| formula | symmetry | system | theory | result |
|---|---|---|---|---|
| orthorhombic SnPb₃S₄ | No. 25 | +2.4% uniaxial deformation along [010] | rev-vdW-DF2 | longest Sn bond length in the first coordination shell 3.233 Å; strain averaged over the two transverse directions -0.798 % |
| orthorhombic SnPSe | No. 52 | -1% biaxial strain parallel to (001) | r²SCAN+rVV10 | longest Sn bond length in the first coordination shell 2.568 Å; (001) out-of-plane strain 1.184 % |
| orthorhombic Sn₂Co₂Cu | No. 51 | +1.6% biaxial strain parallel to (100) | GGA-PBEsol | longest Sn bond length in the first coordination shell 2.809 Å; (100) out-of-plane strain -1.024 % |
| monoclinic SnTi₂Pb₃O₉ | No. 8 | -1.5% uniaxial deformation along [001] | r²SCAN | longest Sn bond length in the first coordination shell 2.147 Å; strain averaged over the two transverse directions 0.334 % |
| orthorhombic MgSnPbTe₃ | No. 44 | +2% biaxial strain parallel to (100) | HSE | longest Sn bond length in the first coordination shell 3.329 Å; (100) out-of-plane strain -1.253 % |
| orthorhombic SnZnCdO₄ | No. 51 | - | r²SCAN | longest Sn bond length in the first coordination shell 2.143 Å |
| orthorhombic SnAgNi₂ | No. 40 | at 8 GPa | r²SCAN | longest Sn bond length in the first coordination shell 2.812 Å; relative volume change -4.785 % |
| monoclinic Pb₇SnIr₂ | No. 8 | +0.5% biaxial strain parallel to (001) | r²SCAN | longest Sn bond length in the first coordination shell 2.719 Å; (001) out-of-plane strain -0.312 % |
| Zn4Sn3SiP8 | C2 | +1.2% biaxial strain in the (001) plane | HSE | longest Sn bond length in the first coordination shell 2.548 Å; (001) out-of-plane strain -0.667 % |
| orthorhombic SnBr₂ | No. 62 | - | r²SCAN+rVV10 | longest Sn bond length in the first coordination shell 3.751 Å |
| orthorhombic ordered Sn₀.₆Ge₀.₄ | No. 44 | -1% uniaxial deformation along [001] | r²SCAN | longest Sn bond length in the first coordination shell 2.824 Å; strain averaged over the two transverse directions 0.304 % |
| triclinic SnCd₂Pb₂Se₅ | No. 2 | - | r²SCAN | longest Sn bond length in the first coordination shell 3.113 Å |